Calculated properties

compound	case	method	remark	transition-state energy (relative to the separated reactants) [eV]	reverse barrier (from the adsorbed products) [eV]	overall barrier (largest rise from any state to a later one, desorption included) [eV]
low-cristobalite SiO2(101) with 4.9 single silanol groups per square nanometre	reaction O-AlMe2* + H2O + H2O → O-AlMe(OH)* + CH4 + H2O (co-reactant's ligand exchange; following O-H* + AlMe3 → O-AlMe2* + CH4; the grafted Al is bonded to one O and one OH of the surface), lateral cell area of 1.63 nm²	HSE06-D3(BJ)//r2SCAN+rVV10	r2SCAN+rVV10 missed its lab check on barriers	-0.77	1.37	0.62